Computed values

We ran PBEsol on rescaled r2SCAN geometries on a free-standing 0.65 nm thick (11-20) film of MoP [P-6m2] (4 atomic layers, with 5.6 F atoms/nm² adsorbed in an ordered layer on the top face) (remark: this method missed its lab check on elements' work functions) and found that its mean work function φ (upper and lower surfaces) is 5.32 eV.
When a C atom (in C6H17N2OZr; bonded to 3 H and N; one of 2 alike) of the adsorbed product of the step O-Zr(NEtMe)3* + H2O → O-Zr(NEtMe)2(OH)* + HNEtMe (earlier: Zr(NEtMe)4 binds at O-H and loses NEtMe as HNEtMe) on hydroxyl-covered monoclinic ZrO₂(1̄11) with a bridging OH density of 4.5 × 10¹⁴ cm⁻² (surface coverage 0.75 nm⁻²) is calculated with HSE06 ΔSCF on r2SCAN+rVV10 geometries (remark: not checked against measurements; the product may have lower forms), the carbon 1s core-level binding-energy shift relative to gas-phase TEMAZ C bonded to 3 H and N, averaged over 4 atoms is -0.60 eV.